Simulation summary

Tm3Rh4Ge13 [Pm-3n] by DFT-r2SCAN → mean Bader basin volume (Tm) 14.9 Å³, mean Bader basin volume (Rh) 18.1 Å³, mean Bader basin volume (Ge) 18.2 Å³
MoCoNi₄ [#12] by DFT-r2SCAN → mean Bader basin volume (Mo) 12.9 Å³, mean Bader basin volume (Co) 10.7 Å³, mean Bader basin volume (Ni) 11.0 Å³
acetonitrile (C₂H₃N) [#14] by r²SCAN+rVV10 → mean Bader basin volume (C) 9.7 Å³, mean Bader basin volume (H) 5.7 Å³, mean Bader basin volume (N) 21.1 Å³
ScTiRuRh [#99] by DFT-r2SCAN → mean Bader basin volume (Sc) 9.9 Å³, mean Bader basin volume (Ti) 9.4 Å³, mean Bader basin volume (Ru) 21.3 Å³, mean Bader basin volume (Rh) 21.4 Å³
AgCoCl₄ [#13] by r²SCAN+U+rVV10 → mean Bader basin volume (Ag) 16.5 Å³, mean Bader basin volume (Co) 10.6 Å³, mean Bader basin volume (Cl) 26.5 Å³
La₂YIr₄Ge₃ [#115] by DFT-r2SCAN → mean Bader basin volume (La) 20.8 Å³, mean Bader basin volume (Y) 14.4 Å³, mean Bader basin volume (Ir) 23.5 Å³, mean Bader basin volume (Ge) 16.5 Å³
Hf₄MnPd₁₅ [#123] by DFT-r2SCAN → mean Bader basin volume (Hf) 12.4 Å³, mean Bader basin volume (Mn) 11.4 Å³, mean Bader basin volume (Pd) 16.8 Å³
VMnIrAl [F-43m] by DFT-r2SCAN → mean Bader basin volume (V) 9.0 Å³, mean Bader basin volume (Mn) 13.1 Å³, mean Bader basin volume (Ir) 24.1 Å³, mean Bader basin volume (Al) 4.7 Å³
Y₂AuGa [#11] by DFT-r2SCAN → mean Bader basin volume (Y) 16.9 Å³, mean Bader basin volume (Au) 32.9 Å³, mean Bader basin volume (Ga) 29.2 Å³
ZrTa2N4 [Cmcm] by DFT-r2SCAN → mean Bader basin volume (Zr) 10.7 Å³, mean Bader basin volume (Ta) 10.2 Å³, mean Bader basin volume (N) 11.8 Å³
SrPuIrO₆ [#163] by r²SCAN+U → mean Bader basin volume (Sr) 17.8 Å³, mean Bader basin volume (Pu) 15.4 Å³, mean Bader basin volume (Ir) 11.4 Å³, mean Bader basin volume (O) 15.4 Å³
ScMg₈ [#139] by DFT-r2SCAN → mean Bader basin volume (Sc) 19.2 Å³, mean Bader basin volume (Mg) 23.2 Å³
BaNi₂Sb₂ [#12] by DFT-r2SCAN → mean Bader basin volume (Ba) 26.9 Å³, mean Bader basin volume (Ni) 15.7 Å³, mean Bader basin volume (Sb) 28.9 Å³
Ni₂PtSi₄ [#166] by DFT-r2SCAN → mean Bader basin volume (Ni) 12.8 Å³, mean Bader basin volume (Pt) 20.6 Å³, mean Bader basin volume (Si) 12.2 Å³
Y₂Pt₃ZnAl₄ [#115] by DFT-r2SCAN → mean Bader basin volume (Y) 15.7 Å³, mean Bader basin volume (Pt) 33.8 Å³, mean Bader basin volume (Zn) 18.9 Å³, mean Bader basin volume (Al) 7.9 Å³
RaMnS₃ [#194] by DFT-r2SCAN → mean Bader basin volume (Ra) 29.7 Å³, mean Bader basin volume (Mn) 8.9 Å³, mean Bader basin volume (S) 26.0 Å³